Calculated properties

three-coordinated Si defect (2 × Si, 1 × O neighbors) near the interface of Si(001) with SiO₂, 1.2 Å into the Si from interface 1, total charge 0, reaction: Si• + H2O → Si-OH + H by r2SCAN (remark: one path at one site in one model; the released atom ends up bonded, not free; an end point may not be fully relaxed; more than one step, with one saddle converged; the path dips below its start; only H's modes are counted; not checked against measurements) -> ΔZPE of the forward barrier for H -0.226 eV, zero-point energy of the transition state minus that of the reactant state, with deuterium -0.160 eV, ΔZPE of the reverse barrier with hydrogen -0.099 eV, zero-point shift of the backward barrier, ²H -0.070 eV, ΔZPE of reaction for H -0.127 eV, change in reaction energy due to zero-point energy, deuterated -0.090 eV
Si dangling bond bonded to two C atoms and one N atom near the interface between nitrided SiO₂ and 4H-SiC(112̄0), 0.6 Å into the 4H-SiC from interface 2, total charge 0, reaction: Si-H + H2O → Si-OH + H2 by r2SCAN (remark: one path at one site in one model; an end point may not be fully relaxed; only H's modes are counted; not checked against measurements) -> ΔZPE of the forward barrier for H -0.144 eV, zero-point energy of the transition state minus that of the reactant state, with deuterium -0.102 eV, ΔZPE of the reverse barrier with hydrogen 0.065 eV, zero-point shift of the backward barrier, ²H 0.046 eV, ΔZPE of reaction for H -0.209 eV, change in reaction energy due to zero-point energy, deuterated -0.148 eV